Calculations on a neutral vacancy on the K sublattice ($\mathrm{V_{K}}$) in antifluorite K$_2$Po (24-atom supercell, Po-rich conditions) with DFT-LDA (remark: doubtful: it includes the strain energy of another functional's geometry) yield a defect formation enthalpy ΔH$_f$ of 1.51 eV.